First-principles data

We ran PBEsol on monoclinic MoSe6Sr3 (space group P2_1/c) and found that its volume is 27 Å³ per atom. We ran AM05 on Sc3PtCu2Al3 (space group P-62m) and found that its volume is 17 Å³ per atom.